Calculated properties

crystal & case & theory & remark & log10 of the prefactor of the reaction from the adsorbed state in s⁻¹ at 250 °C & log10[k(250 °C)/s⁻¹] for the adsorbed precursor state reacting \\
\hline
methylated amorphous SiO$_{2}$ with 2.8 Si-CH$_{3}$/nm² and 1.4 OH/nm² (model of SiOCH) & reaction O-H* + RuCpEt(CO)2 → O-Ru(C5H5)(CO)2* + C2H6 (RuCpEt(CO)2 = dicarbonyl(cyclopentadienyl)(ethyl)ruthenium) at a full inhibitor layer of (dimethylamino)trimethylsilane (bound by SiMe3(NMe2) + H* → SiC3H9* + C2H7N; 0.7 per nm²), 1.45 nm² cell, gas at 10 Pa & transition-state theory on r²SCAN+rVV10 & not checked against measurements; a higher saddle may lie on the way; an unconfirmed saddle; one patch of a glass that a learned potential made; the slab may have a lower form; with estimated vibrations & 12.7 & -13.7 \\